First-principles data

crystal & method & remark & result \\
\hline
amorphous Si36Ba28B26La10 oxide & r2SCAN & a learned potential made the glass & zero-frequency dielectric constant 8.99 \\
a-Nb0.28W0.22Te0.5O2.36 & r2SCAN with HSE06's shift & a learned potential made the glass & calculated Eg (Tauc) 3.56 eV; index of refraction at 633 nm 2.170 \\
a-Si0.5Te0.3As0.2 & r2SCAN with HSE06's shift & a learned potential made the glass; this method failed a lab check: Tauc gap, between like materials & calculated Eg (Tauc) 1.09 eV \\
a-HfSiOxNy (Hf:Si = 91:9, O:N = 82:18) & r2SCAN & a learned potential made the glass & zero-frequency dielectric constant 18.7 \\
a-Ge34Se29Te37 & r2SCAN & a learned potential made the glass & zero-frequency dielectric constant 18.9 \\
a-Ga0.3In0.29Sn0.29Zn0.12O1.585 & r2SCAN & a learned potential made the glass & zero-frequency dielectric constant 16.6 \\
a-Si–N–H (35 at.% Si, 40 at.% N and 25 at.% H, 2.062 g/cc) & r2SCAN & a learned potential made the glass & zero-frequency dielectric constant 5.46 \\
a-Ge31S69 & r2SCAN & a learned potential made the glass & zero-frequency dielectric constant 5.73 \\
a-SiOxNy (O:N = 80:20) & HSE06 & a learned potential made the glass & calculated band gap including tail states 4.84 eV \\
a-Al0.82Hf0.18O1.59 & r2SCAN with HSE06's shift & a learned potential made the glass & calculated Eg (Tauc) 5.84 eV; index of refraction at 633 nm 1.762 \\
a-Ge30S33Sb28Te9 & r2SCAN with HSE06's shift & a learned potential made the glass; this method failed a lab check: Tauc gap, between like materials & calculated Eg (Tauc) 0.686 eV \\
amorphous Co70P24Ta6 alloy & r2SCAN & a learned potential made the glass & density ρ 8.810 g cm⁻³; mean coordination 11.7; mean nearest-neighbour bond distance 2.497 Å; formation energy -0.195 eV/atom \\